DFT results

PBEsol gives Sb substituting for Cu in Cu [Fm-3m] (1 in 27) (remark: doubtful) a substitution energy of 0.66 eV.

PBEsol+D3(BJ) predicts that a Te atom occupying a S lattice site (5-fold site) in Na2GeS3 [P21/c] (1 of 12 replaced) (remark: doubtful: it includes the strain energy of another functional's geometry) has a substitution energy of 1.16 eV.